Simulation summary

sublimation 1/2 Ga2(OtBu)6(s) → GaC12H27O3(g), molecular crystal, space group P-1, 1 formula unit per primitive cell, hypothetical packing copied from the In analogue, an ordered model of a disordered crystal | rev-vdW-DF2 (remark: this method missed its lab check on differences between like compounds; this functional's sublimation energies depend on the pseudopotentials) | ΔE_sub (static, no vibrations): 159.6 kJ/mol | heat of sublimation at 298 K: 154.9 kJ/mol
solid Hf(C15H27NSi)(C5H5)(Me) (C15H27NSi has SMILES Cc1c(C)c(C)[c-]([Si](C)(C)[N-]C(C)(C)C)c1C), molecular crystal, space group Pna21, 4 formula units per primitive cell, hypothetical packing copied from the Zr analogue, an ordered model of a disordered crystal | PBE0-D4//rev-vdW-DF2 (remark: the same calculation in rev-vdW-DF2 missed its lab check on differences between like compounds) | ΔE_sub (static, no vibrations): 102.8 kJ/mol | enthalpy of sublimation at 298 K, estimated as the static sublimation energy minus 2RT: 97.8 kJ/mol | dispersion component (D4) of the static energy of sublimation: 119.3 kJ/mol
solid Ga(C12H22N3)H2 (C12H22N3 has SMILES CN(C)Cc1ccc(CNC(C)(C)C)[n-]1), molecular solid, space group: C2/c, formula units per primitive cell: 4, packing: hypothetical, from the Al analog | r2SCAN+rVV10//rev-vdW-DF2 (remark: the same calculation in rev-vdW-DF2 missed its lab check on differences between like compounds) | ΔE_sub (static, no vibrations): 125.0 kJ/mol | enthalpy of sublimation at 298 K, estimated as the static sublimation energy minus 2RT: 120.0 kJ/mol
solid Co(C10H20N3S2)3 (C10H20N3S2 has SMILES CCN(CC)C(=S)N=C([S-])N(CC)CC), molecular crystal, space group P21/c, Z = 4 in the primitive cell | r2SCAN-D4//rev-vdW-DF2 (remark: the same calculation in rev-vdW-DF2 missed its lab check on differences between like compounds) | ΔE_sub (static, no vibrations): 232.7 kJ/mol | enthalpy of sublimation at 298 K, estimated as the static sublimation energy minus 2RT: 227.7 kJ/mol | dispersion component (D4) of the static energy of sublimation: 153.4 kJ/mol
solid C2H6Cl3NOSi (SMILES CN(C)O[Si](Cl)(Cl)Cl), molecular crystal, space group P21/c, 8 formula units per primitive cell | r2SCAN-D4//rev-vdW-DF2 (remark: the same calculation in rev-vdW-DF2 missed its lab check on differences between like compounds) | ΔE_sub (static, no vibrations): 60.0 kJ/mol | enthalpy of sublimation at 298 K, estimated as the static sublimation energy minus 2RT: 55.0 kJ/mol | dispersion component (D4) of the static energy of sublimation: 36.8 kJ/mol
vaporization of solid Nb4F20 to Nb4F20(g), molecular solid, C2/m, 1 f.u. per primitive cell | PBE0-D4//rev-vdW-DF2 (remark: the same calculation in rev-vdW-DF2 missed its lab check on differences between like compounds) | ΔE_sub (static, no vibrations): 98.5 kJ/mol | heat of sublimation at 298 K: 93.9 kJ/mol | dispersion component (D4) of the static energy of sublimation: 107.5 kJ/mol
solid Ni(S2CNEt2)2, molecular crystal, space group P21/c, 2 formula units per primitive cell | rev-vdW-DF2 (remark: this method missed its lab check on differences between like compounds; this functional's sublimation energies depend on the pseudopotentials) | ΔE_sub (static, no vibrations): 165.5 kJ/mol | heat of sublimation at 298 K: 162.3 kJ/mol | E(unrelaxed isolated molecule) − E(crystal per molecule): 169.2 kJ/mol | single-molecule energy change on optimisation in vacuo from the solid-state geometry: -3.7 kJ/mol
solid Mo(C8H12Ge)(CO)3 (C8H12Ge has SMILES [CH2-][Ge]([CH3])([CH3])[c]1cc[cH-]c1), molecular crystal, space group P-1, Z = 4 in the primitive cell | r2SCAN+rVV10//rev-vdW-DF2 (remark: the same calculation in rev-vdW-DF2 missed its lab check on differences between like compounds) | ΔE_sub (static, no vibrations): 106.2 kJ/mol | enthalpy of sublimation at 298 K, estimated as the static sublimation energy minus 2RT: 101.2 kJ/mol
solid Bi(iPr)3, molecular crystal, space group Pc, 2 formula units per primitive cell | r2SCAN-D4//rev-vdW-DF2 (remark: the same calculation in rev-vdW-DF2 missed its lab check on differences between like compounds) | ΔE_sub (static, no vibrations): 75.5 kJ/mol | enthalpy of sublimation at 298 K, estimated as the static sublimation energy minus 2RT: 70.5 kJ/mol | dispersion component (D4) of the static energy of sublimation: 51.7 kJ/mol
solid Sc(C5Me5)(C4H14NSi2)2 (C4H14NSi2 has SMILES C[SiH](C)[N-][SiH](C)C), molecular crystal, SG P-1, 2 f.u./primitive cell, disordered structure treated as ordered | r2SCAN-D4//rev-vdW-DF2 (remark: the same calculation in rev-vdW-DF2 missed its lab check on differences between like compounds) | ΔE_sub (static, no vibrations): 119.5 kJ/mol | enthalpy of sublimation at 298 K, estimated as the static sublimation energy minus 2RT: 114.5 kJ/mol | dispersion component (D4) of the static energy of sublimation: 87.6 kJ/mol
solid In(hfac)(Me)2, molecular crystal, space group I41/a, 8 formula units per primitive cell, an ordered model of a disordered crystal | rev-vdW-DF2 (remark: this method missed its lab check on differences between like compounds; the volume may be wrong, to judge by measurements; a free molecule has an imaginary mode; this functional's sublimation energies depend on the pseudopotentials) | ΔE_sub (static, no vibrations): 89.8 kJ/mol | heat of sublimation at 298 K: 83.5 kJ/mol | E(unrelaxed isolated molecule) − E(crystal per molecule): 100.5 kJ/mol | single-molecule energy change on optimisation in vacuo from the solid-state geometry: -10.7 kJ/mol
solid Zn(tBu)2, molecular crystal, space group Pnma, 4 formula units per primitive cell | r2SCAN-D4//rev-vdW-DF2 (remark: the same calculation in rev-vdW-DF2 missed its lab check on differences between like compounds) | ΔE_sub (static, no vibrations): 72.1 kJ/mol | heat of sublimation at 298 K: 67.8 kJ/mol | dispersion component (D4) of the static energy of sublimation: 43.9 kJ/mol
solid Ru(C5H7O3)3 (C5H7O3 has SMILES COC(=O)C=C(C)[O-]), molecular solid, space group: P-1, formula units per primitive cell: 2, packing: hypothetical, from the Al analog | rev-vdW-DF2 (remark: this method missed its lab check on differences between like compounds; this functional's sublimation energies depend on the pseudopotentials) | ΔE_sub (static, no vibrations): 145.4 kJ/mol | enthalpy of sublimation at 298 K, estimated as the static sublimation energy minus 2RT: 140.5 kJ/mol | E(unrelaxed isolated molecule) − E(crystal per molecule): 152.5 kJ/mol | single-molecule energy change on optimisation in vacuo from the solid-state geometry: -7.1 kJ/mol
sublimation reaction 2 BeCl2(s) → Be2Cl4(g), chain structure, space group Ibam, 2 formula units per primitive cell | r2SCAN-D4//rev-vdW-DF2 (remark: the same calculation in rev-vdW-DF2 missed its lab check on differences between like compounds) | ΔE_sub (static, no vibrations): 152.2 kJ/mol | heat of sublimation at 298 K: 148.3 kJ/mol
formation of GaC6H16N(g) from 1/2 Ga2(NiPr2)2H4(s), molecular solid, space group: C2/c, formula units per primitive cell: 2, packing: hypothetical, from the Al analog | PBE0-D4//rev-vdW-DF2 (remark: the same calculation in rev-vdW-DF2 missed its lab check on differences between like compounds) | ΔE_sub (static, no vibrations): 128.4 kJ/mol | heat of sublimation at 298 K: 121.9 kJ/mol
solid Al(C11H24N3)3 (C11H24N3 has SMILES CCN(CC)C(=NC(C)C)[N-]C(C)C), molecular solid, space group: C2/c, formula units per primitive cell: 2, packing: hypothetical, from the In analog | PBE0-D4//rev-vdW-DF2 (remark: the same calculation in rev-vdW-DF2 missed its lab check on differences between like compounds) | ΔE_sub (static, no vibrations): 126.7 kJ/mol | enthalpy of sublimation at 298 K, estimated as the static sublimation energy minus 2RT: 121.8 kJ/mol | dispersion component (D4) of the static energy of sublimation: 165.4 kJ/mol
solid Al(C8H20N3)H2 (C8H20N3 has SMILES CN(C)CC[N-]CCN(C)C), molecular crystal, space group Pbcn, 4 formula units per primitive cell | PBE0-D4//rev-vdW-DF2 (remark: the same calculation in rev-vdW-DF2 missed its lab check on differences between like compounds) | ΔE_sub (static, no vibrations): 79.8 kJ/mol | enthalpy of sublimation at 298 K, estimated as the static sublimation energy minus 2RT: 74.8 kJ/mol | dispersion component (D4) of the static energy of sublimation: 76.4 kJ/mol
solid Zr(C14H25N2)2(NMe2)2 (C14H25N2 has SMILES CC(=NC1CCCCC1)[N-]C1CCCCC1), molecular crystal, space group P21/c, Z = 4 in the primitive cell | PBE0-D4//rev-vdW-DF2 (remark: the same calculation in rev-vdW-DF2 missed its lab check on differences between like compounds) | ΔE_sub (static, no vibrations): 143.2 kJ/mol | enthalpy of sublimation at 298 K, estimated as the static sublimation energy minus 2RT: 138.3 kJ/mol | dispersion component (D4) of the static energy of sublimation: 179.1 kJ/mol
solid Mo(C5H15N2Si)(NtBu)2Br (C5H15N2Si has SMILES CN(C)[N-][Si](C)(C)C), disordered molecular solid treated as ordered, P21/c symmetry, primitive cell of 4 formula units, packing assumed from the corresponding tungsten compound | rev-vdW-DF2 (remark: this method missed its lab check on differences between like compounds; this functional's sublimation energies depend on the pseudopotentials) | ΔE_sub (static, no vibrations): 116.3 kJ/mol | enthalpy of sublimation at 298 K, estimated as the static sublimation energy minus 2RT: 111.4 kJ/mol | E(unrelaxed isolated molecule) − E(crystal per molecule): 122.6 kJ/mol | single-molecule energy change on optimisation in vacuo from the solid-state geometry: -6.3 kJ/mol
sublimation Ga2(OtBu)2(Me)2Cl2(s) → Ga2(OtBu)2(Me)2Cl2(g), molecular crystal, space group P21/c, Z = 2 in the primitive cell | r2SCAN-D4//rev-vdW-DF2 (remark: the same calculation in rev-vdW-DF2 missed its lab check on differences between like compounds) | ΔE_sub (static, no vibrations): 96.5 kJ/mol | enthalpy of sublimation at 298 K, estimated as the static sublimation energy minus 2RT: 91.6 kJ/mol | dispersion component (D4) of the static energy of sublimation: 59.6 kJ/mol